First-principles data

At the transition-state theory on PBEsol level, Ru adatom (single) on Ru(0001), top layer Ru_3Sb in composition (remark: not checked against measurements; functionals disagree on its spin; the added element's arrangement is assumed) shows a site-to-site jump frequency per path along the easiest direction at 25 °C of 10 s⁻¹, a site-to-site jump frequency per path along the easiest direction at 100 °C of 1900 s⁻¹, a site-to-site jump frequency per path along the easiest direction at 250 °C of 790000 s⁻¹ and a site-to-site jump frequency per path along the easiest direction at 400 °C of 2.2e+07 s⁻¹. At the transition-state theory on RPBE with r2SCAN+rVV10's prefactor level, Cu adatom on Cu(100), ε_biax = +3% (remark: not checked against measurements) shows a site-to-site jump frequency per path along the easiest direction at 25 °C of 1400 s⁻¹, a site-to-site jump frequency per path along the easiest direction at 100 °C of 110000 s⁻¹, a site-to-site jump frequency per path along the easiest direction at 250 °C of 1.6e+07 s⁻¹ and a site-to-site jump frequency per path along the easiest direction at 400 °C of 2.5e+08 s⁻¹. According to transition-state theory on RPBE with r2SCAN+rVV10's prefactor, a single B adatom on Mo(110) (remark: the same calculation in r2SCAN+rVV10 missed its lab check on barriers) has a site-to-site jump frequency per path along the easiest direction at 25 °C of 0.00047 s⁻¹, a site-to-site jump frequency per path along the easiest direction at 100 °C of 0.85 s⁻¹, a site-to-site jump frequency per path along the easiest direction at 250 °C of 4400 s⁻¹ and a site-to-site jump frequency per path along the easiest direction at 400 °C of 510000 s⁻¹. According to transition-state theory on RPBE with r2SCAN+rVV10's prefactor, a single Cu adatom on a pseudomorphic Cu monolayer on W(110) (remark: not checked against measurements; the added element's arrangement is assumed) has a site-to-site jump frequency per path along the easiest direction at 25 °C of 9.2e+07 s⁻¹, a site-to-site jump frequency per path along the easiest direction at 100 °C of 6.9e+08 s⁻¹, a site-to-site jump frequency per path along the easiest direction at 250 °C of 6.9e+09 s⁻¹ and a site-to-site jump frequency per path along the easiest direction at 400 °C of 2.5e+10 s⁻¹.